Calculated properties

a learned potential, on a structure that the potential relaxed and DFT didn't predicts that orthorhombic CaPt [Cmcm] has a volume after relaxation with a machine-learning interatomic potential instead of DFT of 22.56 Å³ per atom, a formation energy from a machine-learning potential on its own relaxed structure without DFT relaxation of -0.722 eV per atom and a MLP-predicted formation energy with respect to competing phases for a structure relaxed by the MLP only, without DFT of 71 meV atom⁻¹.
r2SCAN meta-GGA gives trigonal ScNb₃Fe₈ [P3m1] a bulk elastic modulus of 149 GPa.
HSE06+D3 predicts that orthorhombic MnTiTe₂ [Pbcn] has a site magnetic moment (max.) of 4.42 μ_B and a volume magnetization μ0M of 0.00 T.
r2SCAN meta-GGA gives tetragonal Ni₄Pd₅Au₃ [P4/mmm] an elastic shear modulus of 52 GPa and a Young's modulus of 143 GPa.
r²SCAN+rVV10 gives monoclinic HfNi₄As₄ [Pm] a volume of 14 Å³ per atom.
r2SCAN meta-GGA predicts that rhombohedral Sc₅C₂ [R-3m] (remark: the magnetic order is undecided) has a net magnetization of 0.1 μB per atom.
r2SCAN meta-GGA predicts that trigonal Na₃Li₂Fe₃Zr₂Ti₂O₁₅ [P3] has a site magnetic moment (max.) of 3.58 μ_B, a volume magnetization μ0M of 0.00 T and a FM stabilisation energy against the most favourable competing order of -380 meV per magnetic atom.
As measured, InF3 (R-3c) has a formation enthalpy of -1189.9 kJ/mol, or -3.0831 eV/atom (298 K). r²SCAN+U gives InF3 [R-3c] (no spin) a ΔEf of -2.8 eV per atom.
r2SCAN meta-GGA predicts that cubic Ti₇WN₈ [Fm-3m] has a ΔEf of -1.7 eV per atom.
r²SCAN+rVV10 gives monoclinic BiRuO₄ [P2₁] a site magnetic moment (max.) of 1.28 μ_B, a volume magnetization μ0M of 0.00 T and a FM stabilisation energy against the most favourable competing order of -92.1 meV per magnetic atom.
r²SCAN+rVV10 gives CsNdCdTe3 [Cmcm] a bulk elastic modulus of 21 GPa.
r²SCAN+rVV10 gives Zn2GaO2(AsO4) [P21/m] a net magnetization of 0.0 μB per atom.
r²SCAN+rVV10 gives monoclinic Sc₃AsSe₆ [C2] a ΔEf of -1.5 eV per atom.
r²SCAN+U predicts that monoclinic Li₅Mn₇O₁₆ [P2/m] (remark: the magnetic order is undecided) has a net magnetization of 0.5 μB per atom.
r2SCAN meta-GGA gives the (20-21) surface of AgAlO2 [P63/mmc] (remark: may be polar) a γ_surf of 1.3 J m-2.
r²SCAN+rVV10 predicts that orthorhombic InZrSbO₆ [Pnc2] has a calculated density of 6.44 g cm⁻³, an energy relative to competing phases of 34 meV atom⁻¹ and an E_coh of 5.60 eV per atom.
r2SCAN meta-GGA gives orthorhombic ZrSi₆ [Cmcm] a volume of 19 Å³ per atom.
When CaCO3 (R-3c) is measured, the cohesive energy is 2849.3 kJ/mol (298.15 K, enthalpy of atomisation at 298 K). When CaCO3 (calcite, R-3c) is measured, the density is 2.71 g/cm³ (298 K). r2SCAN meta-GGA predicts that CaCO3 [R3m] has a calculated density of 2.93 g cm⁻³, an energy relative to competing phases of 55 meV atom⁻¹ and an E_coh of 6.02 eV per atom.
r²SCAN+rVV10 predicts that monoclinic Ga₂TeF₄ [C2/c] has a ΔEf of -2.3 eV per atom.
r2SCAN meta-GGA predicts that Ni2Al3 [P-4c2] has a volume of 13 Å³ per atom.
r²SCAN+U gives monoclinic Cu₂FeF₆ [C2/c] a volume of 12 Å³ per atom.
r²SCAN+U gives monoclinic BaFe₆As₄O₂₀ [Pm] a calculated density of 3.81 g cm⁻³ and an energy relative to competing phases of 114 meV atom⁻¹.
r2SCAN meta-GGA gives orthorhombic V₂ZnSn₂ [Amm2] a computed band gap of 0.0 eV.
r2SCAN meta-GGA gives orthorhombic V₄MnNiIrSn [Pmmm] a site magnetic moment (max.) of 3.45 μ_B, a volume magnetization μ0M of 0.28 T and a magnitude of the spin polarisation of the Fermi-level density of states of 12 %.
r2SCAN meta-GGA predicts that cubic Nb₇Sb₈Te₆ [Im-3m] has an elastic shear modulus of 66 GPa and a Young's modulus of 163 GPa.
r2SCAN meta-GGA predicts that monoclinic Nb₃N₄ [C2/m] (spin polarization neglected) has a calculated density of 6.86 g cm⁻³, an E_coh of 6.66 eV per atom and an electronic DOS g(EF) of 0.216 per eV per atom.
HSE06+D3 gives monoclinic VMoF₈ [P2₁] a computed direct band gap of 2.55 eV and a calculated density of 3.49 g cm⁻³.
r²SCAN+rVV10 gives SrCr2Te4 [Imma] a net magnetization of 0.9 μB per atom.
r²SCAN, harmonic predicts that Zr3TiB8 [P6/mmm] has a frequency of the lowest-lying optic mode at the Brillouin-zone centre (r²SCAN, imaginary taken as negative) of 143 cm^-1, a maximum Γ-point phonon frequency ω_max (r²SCAN, no non-analytic term correction) of 820 cm^-1, a DFT (r2SCAN) frequency of the lowest-lying period-doubling lattice mode (imaginary taken as negative) of 75 cm^-1, a largest-magnitude imaginary frequency in the r2SCAN phonon spectrum (shown as negative, 0 if none) of 0 cm^-1, a maximum phonon wavenumber at the r2SCAN level of 820 cm^-1 and an average phonon frequency ⟨ω⟩ calculated with r2SCAN of 501 cm^-1.
r2SCAN meta-GGA gives the (110) surface of Mn2Co4SiAs [P21/m] a work function of 4.6 eV.
r2SCAN meta-GGA predicts that the (110) surface of MnGe [P4/mmm] has a γ_surf of 0.8 J m-2.
HSE06 hybrid DFT gives tetragonal ThTe₂ (thorium ditelluride) [P4/n] a computed band gap of 0.9 eV.